Computed values

According to rev-vdW-DF2//r²SCAN+rVV10, the etch step CH3F(g) → CH3 (on 1 Mo) + F (on 1 Mo) (CH3F breaking its C-F bond) on pristine β-Mo₂N(001) (in-plane supercell area: 1.44 nm2) (remark: not checked against measurements; its electronic state is in doubt; r2SCAN+rVV10's magnetism here may be an artefact; the surface is metastable, as it has a lower form) has an energy barrier from the adsorbed state of 0.70 eV, a TS energy relative to separated reactants of 0.26 eV, a reverse activation energy of 2.43 eV and an overall energy barrier (largest energy rise from any state to any later state) of 0.70 eV.
According to r²SCAN+rVV10, the band of the umbrella of CH3 bonded to C (4 modes per cell) at the reacting site after the step SiH3(NiPr2) → SiH3* + NiPr2* on bare (0001)-oriented Ru (slab model with a cell area of 1.0 nm²) (remark: such values missed their lab check in r2SCAN+rVV10; the product may have lower forms) has a harmonic freq. (intensity-weighted avg.) of 1374 1/cm and a harmonic vibrational frequency upon H-to-D isotopic substitution of 1037 1/cm.
At the DFT-HSE06 level, C interstitial near the amorphous HfO₂/amorphous InGaZn₄O₇ interface (0.4 Å past interface 2 into the amorphous HfO₂, for q = +4 bound to 3 O, for q = +2 bound to 2 O + 1 Zn) (remark: one site in one model; a metastable level; not converged with the cell's size; this method missed its lab check) shows an E(+3/+2) − E_V, with E_V of amorphous InGaZn₄O₇ of 2.10 eV, an E_CBM(a-InGaZn₄O₇) − ε(+3/+2) of 0.37 eV, an E(+3/+2) − E_V, with E_V of amorphous HfO₂ of 2.11 eV and an E_CBM(a-HfO₂) − ε(+3/+2) of 3.45 eV.
At the r²SCAN+rVV10 level, polar orthorhombic (Pca21) ZrO2 with Ge on 6.25% of the cation sites and Ce on 6.25% of the cation sites (stress-free, one quasi-random Zr28Ge2Ce2O64 cell) shows an effective coordination number (ECN) of Ge of 5.2, a mean bond distance of Ge to its bonded neighbours of 1.910 Å, an effective coordination number (ECN) of Zr of 6.4, a mean bond distance of Zr to its bonded neighbours of 2.134 Å, an effective coordination number (ECN) of Ce of 6.6 and a mean bond distance of Ce to its bonded neighbours of 2.256 Å.
According to PBE0-D3(BJ)/SMD//B3LYP-D4, the aqueous InCl₂(H₂O)-PH₂ + HF reaction (In–P cleavage, InP cluster model) (with 3 extra explicit water molecules and 1 M etchant, route where the new group first attaches to the metal) (remark: this method missed its lab check; no saddle was found, so a constrained structure stands in for it; includes the metal's uptake of water; the metal may hold too few waters) has a Gibbs energy at 25 °C of the second transition state, where the indium–fluorine bond forms, referenced to infinitely separated reactants of 56.2 kJ mol⁻¹.
According to DFT-r2SCAN, cubic ZrN (Fm3̄m) ((110) biaxial tension, equal in-plane strains, zero out-of-plane normal stress) has a lowest phonon frequency at 8% biaxial strain (small-supercell wavevectors, translational modes excluded, negative if imaginary) of 1.56 THz.
At the TASK level, a Si dangling bond (backed by two Si and one Ge, a model of the Pb1 centre) with B in place of the Si near the interface of SiO2 on Si0.75Ge0.25(001) strained to Si (1.0 Å into the Si0.75Ge0.25 from interface 1) (remark: one site in one model; the same calculation in HSE06 missed its lab check) shows a defect transition level (0/-1) above E_V of Si₀.₇₅Ge₀.₂₅ of 0.78 eV.
At the transition-state theory on RPBE with r²SCAN+rVV10's prefactor level, a single Ag adatom at a B step (with a triangular microfacet) of Au(111) (remark: the same calculation in r2SCAN+rVV10 missed its lab check on barriers; the prefactor is assumed, and may be tenfold off) shows a k_ex,down per path (T = 25 °C) of 2e+06 s⁻¹, a k_ex,down per path (T = 100 °C) of 3e+07 s⁻¹, a k_ex,down per path (T = 250 °C) of 6.4e+08 s⁻¹ and a k_ex,down per path (T = 400 °C) of 3.5e+09 s⁻¹.
According to ωB97M-V//ωB97X-D3(BJ), the gas-phase addition Mo((CH3)3CN)2Cl2 + H2 → MoH((CH3)3CNH)((CH3)3CN)Cl2 (remark: not checked against measurements) has an activation enthalpy at 298 K relative to the separated reactants on the singlet surface of 143.6 kJ mol⁻¹.
According to PBEsol ΔSCF on r²SCAN+rVV10 geometries, an N atom (in C8H24HfN4; bonded to 2 C and Hf; one of 3 alike) of reacted Hf(NMe2)4 (turned into C8H24ClHfN4 (with Cl from the slab, on Si)) on Si0.5Ge0.5(100)-(2×1), with one Cl on each dimer atom (coverage 0.82 per nm²) (remark: not checked against measurements; one random arrangement of the alloy; other products may be lower) has a N 1s XPS peak shift in binding energy, with N bonded to 2 C and one Hf in vapor-phase Hf(NMe2)4 set to zero of -0.20 eV.
According to r²SCAN + T-matrix and Boltzmann transport, Ru_{Al} in 2H-AlN (defect charge -2, spin moment 3 μ_B, concentration 1·10²⁰ cm⁻³, neglecting scattering by free electrons and holes) (remark: this method missed its lab check on dopants that give free carriers; the defect's scattering is probably a little low; leaves out scattering by the defect's spin or reorientation) has an average phonon-defect relaxation rate 1/τ at 2 THz, force-constant change only of 0.78 ns⁻¹, an average phonon-defect relaxation rate 1/τ at 3 THz, force-constant change only of 4.9 ns⁻¹, an average phonon-defect relaxation rate 1/τ at 4 THz, force-constant change only of 47 ns⁻¹, an average phonon-defect relaxation rate 1/τ at 6 THz, force-constant change only of 140 ns⁻¹, an average phonon-defect relaxation rate 1/τ at 8 THz, force-constant change only of 150 ns⁻¹ and an average phonon-defect relaxation rate 1/τ at 12 THz, force-constant change only of 160 ns⁻¹.
According to rev-vdW-DF2, solid Pd(C11H11N2)(acac) (C11H11N2 has SMILES Cc1cc(C)c(-c2ccccn2)[n-]1) (molecular solid, space group: P21/c, formula units per primitive cell: 8) (remark: this method missed its lab check on differences between like compounds; this functional's sublimation energies depend on the pseudopotentials) has an energy of sublimation in the static-lattice approximation of 146.6 kJ mol⁻¹, a ΔH_sub(298 K) estimated as ΔE_static − 2RT of 141.6 kJ mol⁻¹, a ΔE (crystal → unrelaxed gas-phase molecules) of 150.0 kJ mol⁻¹ and a molecular relaxation energy (gas-phase minimum minus isolated molecule at its crystal geometry) of -3.4 kJ mol⁻¹.